Simulation summary

Q: What does r²SCAN+U give for Cs2PuCl6 (cesium hexachloroplutonate(IV)) (P-3m1, no. 164)?
A: The quadrupole coupling size (Cl) is 11.3 MHz and the highest NQR line (Cl) is 5.68 MHz.

Task: estimate the r²SCAN+rVV10 result for rubidium potassium lithium iodide (RbKLiI3) (C2/m, no. 12).
Answer: quadrupole coupling size (K) 0.344 MHz, highest NQR line (K) 0.197 MHz, field gradient Vzz (Li) 0.20 ×10²¹ V/m², field gradient's asymmetry (Li) 0.04, quadrupole coupling size (Li) 0.196 MHz and highest NQR line (Li) 0.098 MHz

Q: What does DFT (r2SCAN) give for zirconium zinc aluminum nitride (Zr4ZnAlN2) (P-6m2, no. 187)?
A: The quadrupole coupling size (Al) is 17.9 MHz, the highest NQR line (Al) is 5.36 MHz, the field gradient Vzz (N) is -0.26 ×10²¹ V/m², the field gradient's asymmetry (N) is 0.00, the quadrupole coupling size (N) is 0.129 MHz and the highest NQR line (N) is 0.096 MHz.

Q: What does DFT (r2SCAN) give for InSn4Bi (C2/m)?
A: The quadrupole coupling size (Bi) is 137 MHz and the highest NQR line (Bi) is 22.6 MHz.